## bare TiN(100), reaction [C2H3O2]* + Ru(cymene)(chd) → [C2H3O2]Ru(cymene)* + chd (Ru(cymene)(chd) = (1,3-cyclohexadiene)(p-cymene)ruthenium) at a full inhibitor layer of acetic acid (bound by AcOH → C2H3O2* + ½ H2; 5.6 per nm²), less one molecule per cell,, 1.78 nm² cell
optB88-vdW//r²SCAN+rVV10 results
remark: not checked against measurements; a higher saddle may lie on the way; from a constrained structure, not a true saddle
TS energy relative to separated reactants: 2.46 eV
energy barrier with respect to the adsorbed state: 3.72 eV

## clean (111) surface of copper, reaction Ru(tmm)(CO)3 → Ru(CO)3* + tmm* (Ru(tmm)(CO)3 = tricarbonyl(trimethylenemethane)ruthenium) at a full inhibitor layer of butanoic acid (bound by nPrCOOH → C4H7O2* + ½ H2; 6.1 per nm²), in-plane cell area 1.48 nm²
r²SCAN+rVV10 results
remark: not checked against measurements; a surface atom is drawn up, over an unknown barrier; from a constrained structure, not a true saddle; its electronic state is in doubt; the inhibitors move aside, over an unknown barrier
TS energy relative to separated reactants: 3.51 eV
energy barrier with respect to the adsorbed state: 3.91 eV
inhibitor-induced shift in transition-state energy (inhibited minus uninhibited surface, each at its best site): 4.05 eV

## a-WO3 with 4.1 OH/nm² (W native oxide model), reaction O-H* + MoCl5 → O-MoCl4* + HCl at a full inhibitor layer of acetic acid (bound by AcOH + OH* → C2H3O2* + H2O; 3.4 per nm²), in-plane cell area 1.46 nm²
optB88-vdW//r²SCAN+rVV10 results
remark: not checked against measurements; an unconfirmed saddle; may be too low, as electrons probably enter the slab's coarsely sampled conduction band; one patch of a glass that a learned potential made
TS energy relative to separated reactants: 0.54 eV
energy barrier with respect to the adsorbed state: 1.76 eV
inhibitor-induced shift in transition-state energy (inhibited minus uninhibited surface, each at its best site): 0.91 eV

## amorphous HfO2 surface with an OH density of 6.7 nm⁻², reaction O-H* + HfCl4 → O-HfCl3* + HCl at a full inhibitor layer of methanethiol (bound by MeSH + OH* → CH3S* + H2O; 3.3 per nm²), less one molecule per cell,, in-plane cell area 1.19 nm²
optB88-vdW//r²SCAN+rVV10 results
remark: not checked against measurements; from a constrained structure, not a true saddle; one patch of a glass that a learned potential made
TS energy relative to separated reactants: -0.59 eV
inhibitor-induced shift in transition-state energy (inhibited minus uninhibited surface, each at its best site): 0.90 eV